{"formula": "clean m-WO₃(001) surface with an adsorbed Ru_5 cluster", "case": "lowest form found, unreacted with the surface", "xc": "DFT-PBEsol", "remark": "the same calculation in r2SCAN+rVV10 missed its lab check", "Eb/n relative to isolated adatoms (positive = attractive) [eV]": 1.18, "E_detach (one atom to an isolated adatom) [eV]": 1.63, "energy per atom relative to the bulk metal [eV]": 2.20, "E_bind per atom, free-atom reference (positive = stable) [eV]": 5.57, "fragmentation energy into adsorbed clusters of 3 and 2 atoms [eV]": 3.12}
{"formula": "hydroxylated monoclinic ZrO2(001), with 7.5 bridging OH per nm², after adsorbing 0.9 HCl per nm²", "case": "reaction HCl(g) → HCl(surface, split or whole), 1.07 nm² cell", "xc": "rev-vdW-DF2//r²SCAN+rVV10", "remark": "not checked against measurements", "integral reaction energy at this coverage, averaged from zero coverage [eV]": -1.36}
{"formula": "gaseous Os(OH)", "case": "name: hydroxoosmium", "xc": "G0W0@ωB97X-D3(BJ)//ωB97X-D3(BJ)", "remark": "not checked against measurements", "binding energy of occupied level 7 counted down from the HOMO, degenerate levels counted once [eV]": 13.3, "binding energy of occupied level 8 counted down from the HOMO, degenerate levels counted once [eV]": 13.6, "binding energy of occupied level 9 counted down from the HOMO, degenerate levels counted once [eV]": 13.9, "binding energy of occupied level 10 counted down from the HOMO, degenerate levels counted once [eV]": 17.1, "binding energy of occupied level 11 counted down from the HOMO, degenerate levels counted once [eV]": 17.5, "binding energy of occupied level 12 counted down from the HOMO, degenerate levels counted once [eV]": 30.9}
{"formula": "prereactive complex in the gas-phase abstraction reaction of InCl₃ with GeH₃ forming InCl₂ and GeH₃Cl", "case": "doublet", "xc": "PBE0-D3(BJ)//ωB97X-D3(BJ)", "remark": "not checked against measurements", "enthalpy change from the free reactants at 298 K [kJ/mol]": -49.5}